DFT results

Calculations on a B dopant on a Zn site in GaInO$_{4}$Zn (R3m) (ordered model, charge +1, no free-carrier scattering, 1e20 defects/cm³, averaged over directions) with r2SCAN + T-matrix and Boltzmann transport (remark: this method missed its lab check on dopants that give free carriers; the defect's scattering is probably a little low; the real, disordered material conducts heat much less well; probably a little high, from the phonon mesh) yield an added thermal resistivity at 300 K of 11 m K/kW.